First-principles data

Within r²SCAN+rVV10, initially bare Si0.5Ge0.5(100), with buckled dimers (p(2×2)), after adsorbing 4.9 F per nm² (surface unit cell of 1.23 nm²) (remark: a rebuilt layer, which a real surface needn't reach; from a provisional projection; one random arrangement of the alloy) is found to have an initial average ICOHP of the back bonds to germanium and silicon left intact by the modification, for surface silicon that binds 1 of the introduced fluorine atoms of -5.58 eV and a mean back-bond ICOHP after the modification step for surface silicon bearing 1 added F (intact bonds to germanium and silicon only) of -5.32 eV.